| crystal | case | theory | remark | energy (enthalpy) relative to AbbA BccB stacking [meV per unit cell] | vertical distance between the nearest atomic planes of adjacent layers [Å] |
|---|---|---|---|---|---|
| parallel bilayer of InSe in AbbA AbbA stacking | compressive normal stress of 4 GPa across the layers, letters run bottom to top, capital letters denote anions | optB86b-vdW | not checked against measurements; sensitive to the choice of valence shells | 352.49 | 3.298 |